rhombohedral CrLaAs2 (space group R-3m, No. 166) by HSEsol → electronic density of states near the Fermi level (within about 0.2 eV) 0.070 states/eV per atom, near-EF spin polarization -28.39 %, highest spin moment of any atom 3.384 μB